formula; symmetry; theory; remark; mixing enthalpy with respect to Imm2 MgHg₄S₂Se₃ and Imm2 BeHg₄S₂Se₃ [meV per atom]
MgBeHg₈S₄Se₆; No. 5; MS-PBEl; doubtful: it includes the strain energy of another functional's geometry; -9.279